When substitutional In on the Sn site in Zn2SnO4 (space group P4122) is calculated with r²SCAN, the number of singly occupied orbitals in the +1 charge state is 0.0, the number of singly occupied orbitals in the 0 charge state is 1 and the number of singly occupied orbitals in the -1 charge state is 0.0. We ran r²SCAN on substitutional Co on the Al site in Ga7AlAs8 (space group F-43m) (alloy with an ordered atomic arrangement) and found that its number of singly occupied orbitals in the 0 charge state is 2, its number of singly occupied orbitals in the -1 charge state is 3, its m_loc(Co), q = 0, PAW-sphere projection is 1.97 μ_B and its m_loc(Co), q = -1, PAW-sphere projection is 2.20 μ_B. When substitutional Na on the Si site in HfSiO4 (space group I41/amd) is calculated with r²SCAN (remark: the spin is unsure), the number of singly occupied orbitals in the +3 charge state is 0.0, the number of singly occupied orbitals in the +2 charge state is 1, the number of singly occupied orbitals in the 0 charge state is 1, the number of singly occupied orbitals in the -2 charge state is 1, the number of singly occupied orbitals in the -3 charge state is 0.0 and the m_loc(Na), q = +2, PAW-sphere projection is 0.00 μ_B. When substitutional Ce on the Hf site in HfZrO4 (space group Cmmm) is calculated with r²SCAN, the number of singly occupied orbitals in the 0 charge state is 0.0, the number of singly occupied orbitals in the -1 charge state is 1 and the m_loc(Ce), q = -1, PAW-sphere projection is 0.95 μ_B.